Task: estimate the HSE06 hybrid DFT result for the (100) KAg2PSe4 surface (I-42m) (slab thickness = 6.8 Å).
Answer: EA 3.08 eV

Q: What does DFT (PBEsol) give for germanium substituting for gallium (Ge_Ga) (14-fold site) in MgRu4FeGa2 (P4/mmm) (1 out of 8) (remark: not the ground state)?
A: The a-axis length is 4.201 Å, the length of lattice vector c is 6.042 Å, the mean distance between the dopant and its 14 nearest neighbours is 2.780 Å and the relative change in mean atomic volume is -0.122 %.